{"compound": "cubic diamond (C)", "system": "beryllium–hydrogen defect pair (Be_C–Hᵢ), charge 0, spin 1/2, about Cs symmetry, nucleus: C with 4 C at 1.50 to 1.56 Å, 1.5 Å from the atom with the most spin", "method": "HSE06", "remark": "probably depends on the cell's size", "¹³C isotropic hyperfine parameter a_iso [MHz]": -8.33, "dipolar ¹³C hyperfine coupling constant T (A∥ = a_iso + 2T) [MHz]": 2.64, "net unpaired spin inside the atomic Voronoi polyhedron [electrons]": 0.010, "spin-up minus spin-down s occupation in the atom's PAW sphere [electrons]": -0.001, "p-orbital spin population in the atom's PAW sphere [electrons]": 0.005}
{"compound": "4H-SiC", "system": "carbon antisite on the silicon site complexed with vanadium substituting for silicon, 4H polytype, charge 0, spin 1/2, on the quasi-cubic site of Si and the quasi-cubic site of Si, about C1 symmetry, nucleus: C with 4 C at 1.62 to 1.67 Å, part of the defect, 3.07 Å from the atom with the most spin", "method": "PBEsol on HSE06 geometries", "¹³C isotropic hyperfine parameter a_iso [MHz]": 44.0, "dipolar ¹³C hyperfine coupling constant T (A∥ = a_iso + 2T) [MHz]": 1.87, "net unpaired spin inside the atomic Voronoi polyhedron [electrons]": 0.019}